Computed values

Calculations on Cl2 Cs1 I1 Sn1 (P4/mbm) with r²SCAN+rVV10 yield a mean electron mass of 0.13 m_e. Calculations on As4 Cd1 Si2 Zn1 (I-4) with hybrid DFT (HSE06) yield a calculated least direct gap of 1.67 eV, a density of 4.86 g/cm³ and an energy above competing phases of 10 meV/atom. Calculations on C1 Mo1 (I4_1md) with DFT (r2SCAN) yield a net moment of 0.00 μB/atom. With r²SCAN+rVV10, we obtain for Bi2 Pb1 Se4 (Pnma) a net moment of 0.00 μB/atom. Calculations on Ba1 K1 P2 Si1 (Fmmm) (gap: HSE06, wavelength: 589, thickness: 50) with r²SCAN with independent particles and HSE06's gap, at long wavelengths yield a long-wave refractive index by independent particles of 2.87 and a long-wave birefringence by independent particles of 0.546. Calculations on Ca2YAg3Pb3 (P-6m2) with DFT (PBEsol) yield a net moment of 0.00 μB/atom. With DFT (PBEsol), we obtain for DyPd2Sn (P63/mmc) a mean linear thermal expansion at 300 K in the full quasi-harmonic approximation by PBEsol of 12.6 10⁻⁶/K and a share of the positive part of the expansion at 300 K that modes with a negative Grüneisen parameter cancel, by PBEsol of 0.0 %. Calculations on As1 Au1 Si1 (Cmc2_1) with DFT (r2SCAN) yield a net moment of 0.00 μB/atom. With DFT (r2SCAN), we obtain for Bi1 Pb2 Te4 Tl1 (C2/m) an electronic permittivity of 23.61. Calculations on SrPd3B (Pm-3m) with DFT (PBE) yield a volume of 16.9 Å³/atom. Calculations on Li4Ti11B6O12 (P-62m) with DFT (r2SCAN) (remark: the magnetic order is undecided) yield a largest atomic moment of 0.13 μB, a magnetisation of 0.01 T, a size of the spin polarisation at Fermi level of 55 % and a lead of parallel spins over the best other order of 1 meV per magnetic atom. Calculations on Ba3 Nb6 O26 Si4 (P31m) with PBE0 yield a net moment of 0.00 μB/atom.